Within PBEsol, Nb2WCN2 (Amm2, #38) is found to have a bulk modulus of 349 GPa.
Within PBE, HgSnNP (P3m1) is found to have a bulk modulus of 64 GPa.
Within PBEsol, Sc2TiSiO7 (Cm, #8) is found to have a bulk modulus of 146 GPa.
ordered In0.5Ga0.5Se (P-3m1, #164) was studied in PET-OMat-S+D3(BJ) (machine-learned potential), where its bulk modulus equals 30 GPa.
Within PET-OMAD-S (machine-learned potential), ordered In0.2Ga0.4Al0.4As0.2Sb0.8 (C2, #5) is found to have a bulk modulus of 50 GPa.
Within PBEsol, Si4GeC3 (P-43m, #215) is found to have a bulk modulus of 162 GPa.
W3MoSi8 (Immm) was studied in PET-MAD-S 1.6 (machine-learned potential), where its bulk modulus equals 200 GPa.
Within PBEsol, Mg6TeSeO12 (R-3, #148) is found to have a bulk modulus of 135 GPa.
Within SevenNet-l3i5 (machine-learned potential), SrCaSn2O6 (Fm-3m) is found to have a bulk modulus of 147 GPa.
Within MACE-MPA-0 (machine-learned potential), ordered Si1.5Ge0.5As2O (P1, #1) is found to have a bulk modulus of 32 GPa.
Li2PdH4 (I4/mmm, #139) was studied in PET-OMat-S (machine-learned potential), where its bulk modulus equals 32 GPa.
Within MACE-MPA-0 (machine-learned potential), Fe4Ni (C2/m, #12) is found to have a bulk modulus of 182 GPa. Experiment gives Fe0.8Ni0.2 (alloy, ε (hcp), P63/mmc) a bulk modulus of 171.8 GPa (high-pressure phase, extrapolated to zero pressure, diamond-anvil XRD).